CdI2-type magnesium chloride, V<sub>Mg</sub> (q = 0), 27-atom supercell | PBE+D3(BJ) | net spin moment of the cell 1.99 μB | largest spin moment on one atom 0.236 μB
Pd3Ni4Ge4Si (Fmm2), Co substituting for Pd (site 1 of 2), 1 in 6 | DFT (PBEsol) | substitution energy 0.98 eV
Ni3Sn2Sb2 (C2/m), (001) surface, 15.3 Å film | DFT (PBEsol) | density of states within about 0.2 eV of the Fermi level 0.510 states/eV per atom
Cd2ZnTe3 (Imm2), (010) surface, 13.5 Å film | HSE06@PBE | electron affinity 3.51 eV
trigonal AlGa<sub>2</sub>As<sub>3</sub> (P3m1), Al<sub>Ga</sub> (q = 0) (site 2 of 2), 24-atom cell, chemical potentials of the pure elements | PET-OMat-S+D3(BJ) (machine-learned potential) | formation energy -0.24 eV
tetragonal Ga<sub>3</sub>K<sub>2</sub> (I4/mmm), V<sub>Ga</sub> (q = 0) (5-fold site), 30-atom supercell | r2SCAN meta-GGA | theoretical widest gap near the Fermi level 0.336 eV | theoretical gap between filled and empty levels 0.000 eV
InAl4P3As2 (R3m), neutral As-on-P antisite (next to 4 Al), 40-atom cell, from the pure elements | r2SCAN meta-GGA (remark: doubtful) | formation energy 0.18 eV
tetragonal LuNi<sub>2</sub>B<sub>2</sub>C (lutetium nickel borocarbide) (I4/mmm), (1 0 0) facet, t<sub>film</sub> = 5.1 Å | MACE-MPA-0 (machine-learned potential) | surface energy 2.08 J/m2
hexagonal MoZrN<sub>2</sub> (P-6m2), C<sub>i</sub> (q = 0), 32-atom cell, chemical potentials of the pure elements | DFT (PBE) | formation energy 1.45 eV
MgZnO2 (Pmn21), neutral Zn vacancy, under +0.8% of biaxial strain in the (001) plane ({0001} on the underlying hexagonal axes), 32-atom cell, from the pure elements | PET-OMat-S (machine-learned potential) | formation energy 5.67 eV
monoclinic ordered SnS<sub>1.75</sub>Se<sub>0.25</sub> (Pm), N<sub>S</sub> (site 7 of 7), 1 out of 14 | PBE+D3(BJ) | substitution energy 3.02 eV
tetragonal LaNbO<sub>4</sub> (lanthanum niobate) (I4<sub>1</sub>/a), (0 0 1) facet, t<sub>film</sub> = 5.8 Å | DFT (PBEsol) | ionization energy 6.80 eV